{"formula": "gallium monoarsenide", "case": "substitutional Au on the Ga site, charge +1, spin 3/2, about C3v symmetry, nucleus: As with 3 Ga at 2.46 to 2.47 Å and 1 Au at 2.53 Å, 2.53 Å from the atom with the most spin", "xc": "HSE", "remark": "the ground state is unsure; the isotropic part lacks core polarization; in a test radical the isotropic part was over 25% off the all-electron value", "isotropic ⁷⁵As hyperfine coupling a [MHz]": 39.7, "axial ⁷⁵As hyperfine coupling b (A∥ = a + 2b) [MHz]": 35.6}